Computed values

Crystal & Symmetry & System & Theory & Remark & Result \\
\hline
CuIrBa2S4O2 & C2/m & - & PBEsol & - & mass density 6.158 g/cm³; mean nearest-neighbour distance 2.178 Å; cell parameter a 7.242 Å; unit cell dimension b 10.85 Å; cell length c 5.823 Å; lattice parameter β (conventional cell) 125.5 degrees \\
CrMoW & P4/nmm & - & MACE-MPA-0 (machine-learned potential) & - & ΔEf 0.06 eV per atom \\
Au6MgBa2Si & R-3m & - & SevenNet-0 (machine-learned potential) & - & lowest zone-centre optic mode frequency (negative when imaginary) 39.39 1/cm \\
OsRu2Pd4 & C2/m & - & PET-MAD-S 1.6 (machine-learned potential) & - & bulk modulus B 215 GPa \\
SnMnAg2S4 & I-42m & substitutional Pb on the Sn site (Pb_Sn), substituted fraction x = 1/4 & HSE06 & - & energy of substitution 1.16 eV \\
A15 trivanadium silicide & Pm-3n & substitutional Ni on the vanadium site (Ni_V), substituted fraction x = 1/24 & r²SCAN+rVV10 & - & mean density of states in a window of roughly ±0.4 eV centred on EF 0.998 states/eV per atom \\
V2Al & I4/mmm & neutral V-on-Al antisite, 27-atom cell & PBEsol & - & mean density of states in a window of roughly ±0.4 eV centred on EF 1.043 states/eV per atom \\
AgMgBa & Pnma & (001)-oriented surface, 9.0 Å thick & r²SCAN+SOC & doubtful: it includes the strain energy of another functional's geometry & γ_surf 0.55 J m⁻² \\
InZnHf4C2 & P-6m2 & - & r2SCAN & - & cell parameter a 3.287 Å; cell length c 14.49 Å \\
Zr2NbTe6 & C2/m & - & rVV10 & - & bulk modulus B 30 GPa \\
Nb3ZrC3 & R3m & (11-20)-oriented surface, 6.3 Å thick & r²SCAN+SOC & - & E_vac − EF 3.37 eV \\
ordered W0.5Mo0.5Pt & P4/mmm & neutral vacancy on the Pt sublattice (V_Pt), 32 atoms/cell & PBEsol & doubtful: the average over energy may be far from the value at the Fermi level itself, and can even change the other way & mean density of states in a window of roughly ±0.4 eV centred on EF 0.761 states/eV per atom \\